First-principles data

[DFT-r2SCAN] Ta2Nb3Mo2 (I4mm): net magnetic moment μ = 0.0 Bohr magnetons per atom
[DFT-r2SCAN] Ge2Te3 (C2/c): ΔHf = -0.1 eV atom⁻¹
[DFT-r2SCAN] AgCdAlTe3 (Cm): density = 5.41 g/cc, decomposition energy (negative if stable) = 20 meV/atom, E_coh = 2.85 eV atom⁻¹
[DFT-r2SCAN] VMo4Si3 (I4/mcm): K0 = 250 GPa